According to r²SCAN+U, CdFe2F6 [#136] has a net moment of 0.00 μB per atom.
When RuI3 (phase not stated) is measured, the formation enthalpy is -65.7 kJ/mol (298 K). According to r²SCAN+rVV10, ruthenium triiodide [#59] has an energy of formation of -0.14 eV per atom.
According to r2SCAN meta-GGA, RbAuAl2Te4 [C2/c] has a theoretical least direct gap of 1.90 eV.
According to r2SCAN meta-GGA, TiVB2 [#38] has a shear modulus of 215 GPa and a Young's modulus of 500 GPa.
At the HSE06 hybrid DFT level, RbCrVO3F3 [#11] (remark: the magnetic order is undecided) shows a largest atomic moment of 2.40 μB, a magnetisation of 0.27 T and a lead of parallel spins over the best other order of 0.0 meV per magnetic atom.
At the r²SCAN+D4 level, zirconium(II) iodide [#194] shows a shear modulus of 18 GPa and a Young's modulus of 43 GPa.
At the Boltzmann equation in r²SCAN, with Y's mass set to 200 level, YSi8O [#166] (temperature: 300, mass of: Y, mass: 200.0) shows a share of the lattice thermal conductivity that is tunnelling between modes at 300 K by the Boltzmann equation in r2SCAN, with one element's mass changed of 1.39 %, a share of the heat-carrying phonons' scattering that is by four-phonon collisions at 300 K by the Boltzmann equation in r2SCAN, with one element's mass changed of 5.8 %, a free path beyond which half of the heat is carried at 300 K by the Boltzmann equation in r2SCAN, with one element's mass changed of 54.7 nm, a lattice thermal conductivity along a at 300 K by the Boltzmann equation in r2SCAN, with one element's mass changed of 37.93 W/(m K), a lattice thermal conductivity along b at 300 K by the Boltzmann equation in r2SCAN, with one element's mass changed of 37.93 W/(m K) and a lattice thermal conductivity along c at 300 K by the Boltzmann equation in r2SCAN, with one element's mass changed of 8.10 W/(m K).
According to r2SCAN meta-GGA, Po2Te [#5] has a net moment of 0.00 μB per atom.
According to r2SCAN meta-GGA, KFeS2 [Pbca] has a shear modulus of 15 GPa and a Young's modulus of 37 GPa.
Experiment gives IrTe2 (P-3m1) a density of 10.3 g/cm³ (X-ray density). At the vdW-DF-cx level, iridium ditelluride [#2] shows a density of 10.35 g/cm³, an energy above competing phases of 23 meV/atom and a states at Fermi level of 0.27 per eV per atom.
At the r²SCAN+rVV10 level, a potassium metaaluminate(021) slab [#61] shows a surface energy of 1.47 J/m².
At the r2SCAN meta-GGA level, the (100) surface of BaPbNbVO6 [F-43m] shows a surface energy of 0.99 J/m².
According to r2SCAN meta-GGA, a Li2YScSe2S2(0001) slab [#166] has a surface energy of 0.38 J/m².
According to Boltzmann equation in r²SCAN, BeGeN2 [Pna21] (temperature: 300) has a mean lattice thermal conductivity at 300 K by the Boltzmann equation in r2SCAN of 67.95 W/(m K), a lattice thermal conductivity in r2SCAN at 300 K in the worst direction of 66.0 W/(m K), a ratio of the best direction's lattice thermal conductivity to the worst's at 300 K by the Boltzmann equation in r2SCAN of 1.04, a mean width of the phonons, as a share of their frequency, at 300 K by the Boltzmann equation in r2SCAN of 0.24 % and a share of the lattice thermal conductivity that is tunnelling between modes at 300 K by the Boltzmann equation in r2SCAN of 0.21 %.
According to HSE06+D3, Ga2As2HBr [#160] has a net moment of 0.00 μB per atom.
At the Meep, on r²SCAN with the gap of HSE06 level, NiO2 [C2/m] shows a wire-grid extinction ratio at 365 nm of 45.6 dB and a wire-grid transmittance at 365 nm of 61 %.